Calculated properties

Task: estimate the HISS result for the (100) surface of V8Au (space group I4/mmm, #139) (thickness t = 4.4 Å).
Answer: density of states within about 0.2 eV of the Fermi level 0.392 states/eV per atom

Q: What does HSE06 give for the (100) surface of SrPt2CuGa (space group I-4m2, #119) (thickness t = 4.2 Å)?
A: The work function is 3.86 eV.